Computed values

formula; space group; system; method; remark; result
tetragonal WRu3Si2; P4/mmm; (101) surface plane, 11.0-Å-thick slab; rev-vdW-DF2; doubtful: it includes the strain energy of another functional's geometry; surface energy σ 3.02 J/m2
monoclinic ZrGa2Al3; C2/c; (001) surface plane, 7.8-Å-thick slab; DFT-LDA; -; vacuum work function 4.13 eV
tetragonal Fe4Pd4Ni5; I4/m; -; GGA-PBEsol; -; lowest Γ-point phonon frequency excluding acoustic modes (imaginary reported as negative) 104.3 1/cm
hexagonal PtAg3; P-6m2; Pd-for-Pt substitution, 1 in every 9 substituted; r²SCAN; -; substitution energy E_sub 0.01 eV
HfS2; -; Te-for-S substitution in a sheet, 1 in every 24 substituted; WC; -; electron affinity (EA) 5.15 eV
triclinic ordered PtSe1.6Te0.4; P-1; S-for-Se substitution (site 1 of 4), 1 in every 16 substituted; HSE06+D3(BJ); -; D(E) averaged from about 0.4 eV below to about 0.4 eV above E_F 0.212 states/eV per atom
tetragonal Sr4Mg3Ag; P4/mmm; (110) surface plane, 14.3-Å-thick slab; HISS; doubtful: it includes the strain energy of another functional's geometry; surface energy σ 0.49 J/m2
rhombohedral Ti4Co3; R-3; -; r²SCAN; -; "D(E) averaged from about 0.4 eV below to about 0.4 eV above E_F 0.793 states/eV per atom; spin polarization ratio near the Fermi energy 36.66 %; maximum atom-resolved spin moment 1.329 μB"
B1 MgO; -; Se-for-Mg substitution, 1 in every 27 substituted; BEEF-vdW; -; "net spin magnetic moment per cell 1.998 μB; maximum atom-resolved spin moment 0.857 μB"
orthorhombic In5N2PAs2; Imm2; (100) surface plane, 3.9-Å-thick slab; r²SCAN; -; computed min. direct gap 1.928 eV
Sr2FeNbO6; P21/c; -; GGA-PBEsol; not the ground state; compression modulus 150 GPa
orthorhombic La6Ag3Au; Amm2; -; GGA-PBEsol; -; computed energy gap 0.00 eV
orthorhombic MnRh6Pt; Pmmm; -; r²SCAN+rVV10; -; "D(E) averaged from about 0.4 eV below to about 0.4 eV above E_F 1.277 states/eV per atom; maximum atom-resolved spin moment 3.795 μB"
orthorhombic Nb3W3Mo2; Immm; (010) surface plane, 9.0-Å-thick slab; HSE12; -; computed energy gap 0.00 eV
monoclinic ordered Ga0.625Al0.375P; Cm; Ge-for-P substitution (site 4 of 8), 1 in every 16 substituted; DFT-LDA; doubtful: it includes the strain energy of another functional's geometry; substitution energy E_sub 1.77 eV
FeB-type HfSi; -; (001) surface plane, 5.2-Å-thick slab; r²SCAN; -; D(E) averaged from about 0.2 eV below to about 0.2 eV above E_F 0.859 states/eV per atom